4H-silicon carbide, beryllium–titanium defect pair (Be_Si–Ti_Si), on the hexagonal site of Si and the quasi-cubic site of Si, net spin 2 μB at charge 0 and 1 μB at charge -1
functional: DD-r2SCAN
remark: the spin is unsure
transition level ε(0/−) measured from the VBM: 0.55 eV
transition level ε(0/−) measured down from the CBM: 2.95 eV